First-principles data

Mo2TeS3 [P3m1] by r²SCAN => explicit (electron-phonon) part of the temperature derivative of the energy gap at 300 K -0.15 meV/K, constant-volume zero-point band-gap renormalisation -32 meV, phonon-induced band gap shift at 300 K (fixed lattice, including zero-point motion) -61 meV
2-MnP4 [P-1] by r²SCAN => rate of change of band-gap energy with temperature at 300 K -0.24 meV/K, zero-point renormalisation (ZPR) of E$_{g}$ -83 meV, total bandgap shift (zero-point + thermal) at 300 K -120 meV, ΔE$_{g}$ (0 K → 300 K) -37 meV, ⟨ε$_{∞}$⟩ 16.80
Y$_{3}$ScO$_{6}$ [R$\bar{3}$] by r²SCAN => dE_g/dT due to thermal expansion at 300 K -0.11 meV/K, ΔE$_{g}$ from zero-point lattice expansion -33 meV, thermal expansion contribution to the band gap renormalization at 300 K (including zero-point expansion) -49 meV
Cd$_{2}$SiAs$_{4}$ [Pnma] by r²SCAN => explicit (electron-phonon) part of the temperature derivative of the energy gap at 300 K -0.29 meV/K, constant-volume zero-point band-gap renormalisation -39 meV, phonon-induced band gap shift at 300 K (fixed lattice, including zero-point motion) -105 meV
InGa3N4 [Cm] by r²SCAN => dE_g/dT due to thermal expansion at 300 K -0.08 meV/K, ΔE$_{g}$ from zero-point lattice expansion -38 meV, thermal expansion contribution to the band gap renormalization at 300 K (including zero-point expansion) -49 meV
Sr$_{2}$SnS$_{4}$ [Ama2] by r²SCAN => dE_g/dT due to thermal expansion at 300 K -0.09 meV/K, ΔE$_{g}$ from zero-point lattice expansion -8 meV, thermal expansion contribution to the band gap renormalization at 300 K (including zero-point expansion) -29 meV
wurtz-stannite Cu$_{2}$ZnSiS$_{4}$ by r²SCAN => explicit (electron-phonon) part of the temperature derivative of the energy gap at 300 K -0.28 meV/K, constant-volume zero-point band-gap renormalisation -90 meV, phonon-induced band gap shift at 300 K (fixed lattice, including zero-point motion) -139 meV
LiNbO3-type ZnSnO$_{3}$ by r²SCAN => explicit (electron-phonon) part of the temperature derivative of the energy gap at 300 K -0.63 meV/K, constant-volume zero-point band-gap renormalisation -384 meV, phonon-induced band gap shift at 300 K (fixed lattice, including zero-point motion) -489 meV
chalcopyrite In$_{0.5}$Al$_{0.5}$As by r²SCAN => rate of change of band-gap energy with temperature at 300 K -0.42 meV/K, zero-point renormalisation (ZPR) of E$_{g}$ -73 meV, total bandgap shift (zero-point + thermal) at 300 K -157 meV, ΔE$_{g}$ (0 K → 300 K) -84 meV, ⟨ε$_{∞}$⟩ 9.80
Ca$_{2}$SnO$_{4}$ [Pbam] by r²SCAN => dE_g/dT due to thermal expansion at 300 K -0.19 meV/K, ΔE$_{g}$ from zero-point lattice expansion -50 meV, thermal expansion contribution to the band gap renormalization at 300 K (including zero-point expansion) -81 meV
ordered InAs$_{0.25}$P$_{0.75}$ [Amm2] by r²SCAN => rate of change of band-gap energy with temperature at 300 K -0.31 meV/K, zero-point renormalisation (ZPR) of E$_{g}$ -59 meV, total bandgap shift (zero-point + thermal) at 300 K -123 meV, ΔE$_{g}$ (0 K → 300 K) -64 meV, ⟨ε$_{∞}$⟩ 10.30
Al2SiO5 [Pnnm] by r²SCAN => dE_g/dT due to thermal expansion at 300 K -0.06 meV/K, ΔE$_{g}$ from zero-point lattice expansion -38 meV, thermal expansion contribution to the band gap renormalization at 300 K (including zero-point expansion) -45 meV
ordered Mg$_{0.25}$Zn$_{0.75}$S [I$\bar{4}$2m] by r²SCAN => dE_g/dT due to thermal expansion at 300 K -0.09 meV/K, ΔE$_{g}$ from zero-point lattice expansion -26 meV, thermal expansion contribution to the band gap renormalization at 300 K (including zero-point expansion) -38 meV
chalcopyrite MgSnAs$_{2}$ by r²SCAN => explicit (electron-phonon) part of the temperature derivative of the energy gap at 300 K -0.37 meV/K, constant-volume zero-point band-gap renormalisation -42 meV, phonon-induced band gap shift at 300 K (fixed lattice, including zero-point motion) -127 meV
Cu$_{2}$ZnSnS$_{4}$ [I$\bar{4}$] by r²SCAN => explicit (electron-phonon) part of the temperature derivative of the energy gap at 300 K -0.12 meV/K, constant-volume zero-point band-gap renormalisation -44 meV, phonon-induced band gap shift at 300 K (fixed lattice, including zero-point motion) -63 meV
stannite Cu$_{2}$HgGeS$_{4}$ [I$\bar{4}$2m] by r²SCAN => rate of change of band-gap energy with temperature at 300 K -0.13 meV/K, zero-point renormalisation (ZPR) of E$_{g}$ -56 meV, total bandgap shift (zero-point + thermal) at 300 K -73 meV, ΔE$_{g}$ (0 K → 300 K) -17 meV, ⟨ε$_{∞}$⟩ 10.50
Ge by r²SCAN => dE_g/dT due to thermal expansion at 300 K -0.17 meV/K, ΔE$_{g}$ from zero-point lattice expansion -38 meV, thermal expansion contribution to the band gap renormalization at 300 K (including zero-point expansion) -65 meV
InP by r²SCAN => dE_g/dT due to thermal expansion at 300 K -0.06 meV/K, ΔE$_{g}$ from zero-point lattice expansion -23 meV, thermal expansion contribution to the band gap renormalization at 300 K (including zero-point expansion) -30 meV
VOF$_{3}$ [P2$_{1}$/c] by r²SCAN => explicit (electron-phonon) part of the temperature derivative of the energy gap at 300 K -1.33 meV/K, constant-volume zero-point band-gap renormalisation -995 meV, phonon-induced band gap shift at 300 K (fixed lattice, including zero-point motion) -1274 meV
ordered Sc$_{0.125}$Al$_{0.875}$N [Cm] by r²SCAN => rate of change of band-gap energy with temperature at 300 K -0.64 meV/K, zero-point renormalisation (ZPR) of E$_{g}$ -492 meV, total bandgap shift (zero-point + thermal) at 300 K -584 meV, ΔE$_{g}$ (0 K → 300 K) -92 meV, ⟨ε$_{∞}$⟩ 4.50
ordered Cd$_{0.125}$Zn$_{0.875}$Se [F$\bar{4}$3m] by r²SCAN => dE_g/dT due to thermal expansion at 300 K -0.07 meV/K, ΔE$_{g}$ from zero-point lattice expansion -15 meV, thermal expansion contribution to the band gap renormalization at 300 K (including zero-point expansion) -27 meV
ScAlCO [P6$_{3}$mc] by r²SCAN => rate of change of band-gap energy with temperature at 300 K -0.17 meV/K, zero-point renormalisation (ZPR) of E$_{g}$ -203 meV, total bandgap shift (zero-point + thermal) at 300 K -222 meV, ΔE$_{g}$ (0 K → 300 K) -19 meV, ⟨ε$_{∞}$⟩ 7.00
wollastonite (CaSiO$_{3}$) [P$\bar{1}$] by r²SCAN => explicit (electron-phonon) part of the temperature derivative of the energy gap at 300 K -0.97 meV/K, constant-volume zero-point band-gap renormalisation -720 meV, phonon-induced band gap shift at 300 K (fixed lattice, including zero-point motion) -881 meV
Zn2SnSiAs4 [I-4] by r²SCAN => explicit (electron-phonon) part of the temperature derivative of the energy gap at 300 K -0.26 meV/K, constant-volume zero-point band-gap renormalisation -36 meV, phonon-induced band gap shift at 300 K (fixed lattice, including zero-point motion) -93 meV
luzonite-type In$_{0.25}$Ga$_{0.75}$P by r²SCAN => dE_g/dT due to thermal expansion at 300 K -0.06 meV/K, ΔE$_{g}$ from zero-point lattice expansion -19 meV, thermal expansion contribution to the band gap renormalization at 300 K (including zero-point expansion) -26 meV
MgZn7O8 [Cm] by r²SCAN => rate of change of band-gap energy with temperature at 300 K -0.37 meV/K, zero-point renormalisation (ZPR) of E$_{g}$ -262 meV, total bandgap shift (zero-point + thermal) at 300 K -318 meV, ΔE$_{g}$ (0 K → 300 K) -56 meV, ⟨ε$_{∞}$⟩ 4.10
CuAu-ordered GaAs$_{0.5}$P$_{0.5}$ [P$\bar{4}$m2] by r²SCAN => rate of change of band-gap energy with temperature at 300 K -0.31 meV/K, zero-point renormalisation (ZPR) of E$_{g}$ -43 meV, total bandgap shift (zero-point + thermal) at 300 K -99 meV, ΔE$_{g}$ (0 K → 300 K) -56 meV, ⟨ε$_{∞}$⟩ 10.30
SnS$_{2}$ [Fd$\bar{3}$m] by r²SCAN => explicit (electron-phonon) part of the temperature derivative of the energy gap at 300 K -0.58 meV/K, constant-volume zero-point band-gap renormalisation -136 meV, phonon-induced band gap shift at 300 K (fixed lattice, including zero-point motion) -245 meV
CuAlTe$_{2}$ [I$\bar{4}$2d] by r²SCAN => dE_g/dT due to thermal expansion at 300 K -0.14 meV/K, ΔE$_{g}$ from zero-point lattice expansion -27 meV, thermal expansion contribution to the band gap renormalization at 300 K (including zero-point expansion) -52 meV
CuAl$_{5}$Se$_{8}$ [C2] by r²SCAN => dE_g/dT due to thermal expansion at 300 K -0.07 meV/K, ΔE$_{g}$ from zero-point lattice expansion -14 meV, thermal expansion contribution to the band gap renormalization at 300 K (including zero-point expansion) -27 meV
ordered Hg$_{0.25}$Cd$_{0.75}$Se [P$\bar{4}$3m] by r²SCAN => rate of change of band-gap energy with temperature at 300 K -0.10 meV/K, zero-point renormalisation (ZPR) of E$_{g}$ -44 meV, total bandgap shift (zero-point + thermal) at 300 K -59 meV, ΔE$_{g}$ (0 K → 300 K) -15 meV, ⟨ε$_{∞}$⟩ 7.80
Al$_{7}$BN$_{8}$ [Cm] by r²SCAN => dE_g/dT due to thermal expansion at 300 K -0.08 meV/K, ΔE$_{g}$ from zero-point lattice expansion -46 meV, thermal expansion contribution to the band gap renormalization at 300 K (including zero-point expansion) -56 meV